rev-vdW-DF2 gives CHC/Ru(10-15) (1.35 nm² of surface per periodic cell) an average formation energy per adsorbate at a coverage of 0.7 nm⁻², relative to gas-phase CH4 and H2 of 1.29 eV, an average formation energy per adsorbate at a coverage of 3.0 nm⁻², relative to gas-phase CH4 and H2 of 1.48 eV, an average formation energy per adsorbate at a coverage of 4.4 nm⁻², relative to gas-phase CH4 and H2 of 1.60 eV, an average formation energy per adsorbate at a coverage of 5.9 nm⁻², relative to gas-phase CH4 and H2 of 1.71 eV, an average formation energy per adsorbate at a coverage of 7.4 nm⁻², relative to gas-phase CH4 and H2 of 1.86 eV and an average formation energy per adsorbate at a coverage of 8.1 nm⁻², relative to gas-phase CH4 and H2 of 2.02 eV.

r²SCAN+rVV10//rev-vdW-DF2 gives an adlayer of atomic C on Al-terminated Al3Ti(110) (1.4 nm² cell) (remark: not checked against measurements) an average formation energy per adsorbate at a coverage of 0.7 nm⁻², relative to gas-phase CH4 and H2 of 2.34 eV.

optB88-vdW//rev-vdW-DF2 predicts that BH/Mo(321) (1.11 nm² of surface per periodic cell) has an average formation energy per adsorbate at a coverage of 0.9 nm⁻², relative to gas-phase BH3 and H2 of -1.91 eV, an average formation energy per adsorbate at a coverage of 2.7 nm⁻², relative to gas-phase BH3 and H2 of -1.92 eV, an average formation energy per adsorbate at a coverage of 5.4 nm⁻², relative to gas-phase BH3 and H2 of -1.88 eV, an average formation energy per adsorbate at a coverage of 8.1 nm⁻², relative to gas-phase BH3 and H2 of -1.80 eV, an average formation energy per adsorbate at a coverage of 10.8 nm⁻², relative to gas-phase BH3 and H2 of -1.78 eV and an average formation energy per adsorbate at a coverage of 13.5 nm⁻², relative to gas-phase BH3 and H2 of -1.73 eV.

rev-vdW-DF2 predicts that an adlayer of SiH on Ir(111) (1.03 nm² cell) has an average formation energy per adsorbate at a coverage of 1.0 nm⁻², relative to gas-phase SiH4 and H2 of -2.11 eV, an average formation energy per adsorbate at a coverage of 3.9 nm⁻², relative to gas-phase SiH4 and H2 of -2.03 eV, an average formation energy per adsorbate at a coverage of 5.8 nm⁻², relative to gas-phase SiH4 and H2 of -1.94 eV, an average formation energy per adsorbate at a coverage of 7.8 nm⁻², relative to gas-phase SiH4 and H2 of -1.86 eV, an average formation energy per adsorbate at a coverage of 9.7 nm⁻², relative to gas-phase SiH4 and H2 of -1.66 eV and an average formation energy per adsorbate at a coverage of 10.7 nm⁻², relative to gas-phase SiH4 and H2 of -1.53 eV.

r²SCAN+rVV10//rev-vdW-DF2 predicts that a N(CH3)2 overlayer on the Si-terminated (011) face of IrSi (b < a < c axis setting) (1.57 nm² of surface per periodic cell) (remark: not checked against measurements; a forced packing, past saturation) has an integral formation energy per adsorbate at 5.7 nm⁻² coverage, vs. CH4(g), NH3(g) and H2(g) of 1.38 eV.

r²SCAN+rVV10//rev-vdW-DF2 predicts that a C5H4C2H5 adsorbate layer on the cobalt (0001) surface (0.85 nm² of surface per periodic cell) (remark: not checked against measurements) has an average formation energy per adsorbate at a coverage of 1.2 nm⁻², relative to gas-phase CH4 and H2 of 6.14 eV.

rev-vdW-DF2 predicts that an adlayer of NiCp on Ni/Si-terminated NiSi(111) (1.54 nm² of surface per periodic cell) (remark: not checked against measurements; a forced packing, past saturation) has an E_f per adsorbate at 5.2 nm⁻² (average, referenced to Ni(s), CH4(g) and H2(g)) of 5.49 eV.

optB88-vdW//rev-vdW-DF2 gives an adlayer of CHC on Si-terminated tetragonal MoSi2(112) (1.24 nm² cell) (remark: not checked against measurements; the surface itself rearranges; at best metastable in rev-vdW-DF2; a forced packing, past saturation) an average formation energy per adsorbate at a coverage of 12.9 nm⁻², relative to gas-phase CH4 and H2 of 3.71 eV.